{"compound": "carbon on the oxygen site with added fluorine near the interface of a-Al2O3 on a-InGaZnO4", "system": "6.3 Å into the a-InGaZnO4 from interface 2", "method": "HSE06", "remark": "one site in one model", "net spin moment (charge state +3) [μB]": 0.00}
{"compound": "α-quartz SiO2", "space_group": "P3221, trigonal", "system": "Ga substitutional on Si complexed with a P substitutional on Si, charge state -1, total spin 1/2, approximate point group C1", "method": "PBEsol on HSE06 geometries", "remark": "this charge is never the stable one", "net spin on all the Ga atoms [electrons]": 0.00, "net spin on all the O atoms [electrons]": 0.49, "net spin on all the P atoms [electrons]": 0.49, "net spin on all the Si atoms [electrons]": 0.02}
{"compound": "InGaZnO4 in a low-density amorphous state at 4.75 g/cm³", "system": "O atom (bonded to 2 Ga and 1 Zn at 1.85 to 1.93 Å), quenched structure 1, no defects", "method": "r2SCAN", "remark": "such values missed their lab check; a learned potential made the glass", "quadrupole coupling C_Q of ¹⁷O [MHz]": 4.50, "field-gradient asymmetry η": 0.53}
{"compound": "F_i in a supercell of m-HfO2(010) between Pt(111) electrode slabs", "system": "1.9 Å from the outermost electrode layer at interface 1, areal density 9.4×10¹³ cm⁻²", "method": "PBEsol", "remark": "one site in one model; not checked against measurements", "formation energy at the electrode's Fermi level (against F2 molecules) [eV]": -3.15}
{"compound": "amorphous In-Ga-Zn oxide (In:Ga:Zn = 10:1:1)", "system": "O atom (bonded to 2 In and 2 Zn at 1.89 to 2.23 Å), defect-free, quenched sample 3", "method": "r²SCAN with semicore states", "remark": "such values missed their lab check; a learned potential made the glass", "quadrupole coupling C_Q of ¹⁷O [MHz]": -1.13}
{"compound": "solid-phase Cr(CO)6", "system": "Pnma molecular crystal, 4 f.u. per primitive cell", "method": "r²SCAN+rVV10//rev-vdW-DF2", "remark": "the same calculation in rev-vdW-DF2 missed its lab check on differences between like compounds", "static sublimation energy (no vibrations) [kJ/mol]": 84.4, "sublimation enthalpy at 298 K [kJ/mol]": 79.6}
{"compound": "CHCHC adsorbate on Ru(0001)", "method": "r²SCAN+rVV10//rev-vdW-DF2", "remark": "the same calculation in rev-vdW-DF2 missed its lab check", "formation energy (against CH4(g) and H2(g)) [eV]": 2.81}
{"compound": "gas-phase dissociation APTES → Si(OEt)3 + NH2CH2CH2CH2", "system": "parent molecule: (3-aminopropyl)triethoxysilane", "method": "PBE0-D3(BJ)//ωB97X-D3(BJ)", "remark": "not checked against measurements", "bond dissociation energy at 0 K [eV]": 3.86}
{"compound": "clean (110)-oriented RuAl surface", "system": "Si atom (in H4NSi3; bonded to 2 H and N, and to Ru of the surface) of reacted trisilylamine (split into H4NSi3 (on Al and Ru) and 5 × H (on Ru)), at a coverage of 1.00/nm²", "method": "r²SCAN+rVV10", "remark": "other products may be lower", "bond length Si-H [Å]": 1.49, "bond length Si-N [Å]": 1.77, "bond length Si-Ru (to the surface) [Å]": 2.42, "height above the adsorbate-free surface's top heavy atom [Å]": 2.3}
{"compound": "clean W(110)", "system": "Cl atom (in C10H9ClHf; bonded to Hf, and to 2 W of the surface) of reacted HfCp2Cl2 (split into C10H9ClHf (on W), H (on W) and Cl (on W)), at a coverage of 0.88/nm²", "method": "r²SCAN ΔSCF on r²SCAN+rVV10 geometries", "remark": "not checked against measurements; other products may be lower", "core-level Cl 2p3/2 binding-energy shift (relative to Cl bonded to Hf in gaseous HfCp2Cl2, after adding the adsorbate-free surface's work function) [eV]": 0.16, "initial-state part of the Cl 2p3/2 shift (relative to Cl bonded to Hf in gaseous HfCp2Cl2, after adding the adsorbate-free surface's work function) [eV]": 2.77, "final-state (screening) part of the Cl 2p3/2 shift (relative to Cl bonded to Hf in gaseous HfCp2Cl2, after adding the adsorbate-free surface's work function) [eV]": -2.61}
{"compound": "reaction of BBr3 with N2H4 to form BBr2NHNH2 and HBr in the gas phase", "method": "ωB97M-V//ωB97X-D3(BJ)", "Eckart tunneling factor at the highest transition state (100 °C)": 1, "Eckart tunneling factor at the highest transition state (200 °C)": 1, "Eckart tunneling factor at the highest transition state (300 °C)": 1, "Eckart tunneling factor at the highest transition state (400 °C)": 1}
{"compound": "amorphous HfO2 film with W(110) top and bottom electrodes", "method": "r2SCAN", "remark": "one small model of the interface", "number of Bader electrons gained by the electrode per interface area [per nm²]": -1.79}